Calculated properties

Within SevenNet-l3i5 (machine-learned potential), Sc2MnCuSn4 in Amm2 is found to have a min. optical phonon freq. at Γ (imag. as negative) of 24.81 cm⁻¹. tetragonal ScHfCoZn in P4mm, No. 99 (ferromagnetic order) was studied in vdW-DF-cx (remark: doubtful: it includes the strain energy of another functional's geometry), where its ΔH<sub>f</sub> equals -0.4 eV per atom. monoclinic Ba<sub>4</sub>PtPd in C2/m, No. 12 was studied in PBEsol, where its min. optical phonon freq. at Γ (imag. as negative) equals 36.75 cm⁻¹. Within AM05, rock-salt hafnium monocarbide is found to have a bulk elastic modulus of 255 GPa. Experiment gives it a bulk modulus of 243 GPa (rock salt, single crystal, from measured single-crystal elastic constants). Within rev-vdW-DF2, hexagonal tantalum diboride (in the MoB<sub>2</sub> lattice) is found to have an elastic-constant Debye temperature T<sub>D</sub> of 641.0 K. When unstrained TaB2 (P6/mmm) is measured, the Debye temperature is 452 K (calorimetric, low-temperature heat capacity). Within MVS, AuMn2CrN in P4/mmm, no. 123 is found to have a N(E) within ~0.2 eV of E<sub>F</sub> of 0.357 states/eV per atom, a spin polarization near E<sub>F</sub> of 19.31 % and a largest on-site spin moment of 3.533 μ_B. Within r2SCAN+SOC, tetragonal V<sub>2</sub>PdAg in P4/mmm, No. 123 is found to have a V/N of 14 Å^3/atom. Pt7Pd2 in P-62m was studied in PET-OMat-S (machine-learned potential), where its V/N equals 16 Å^3/atom.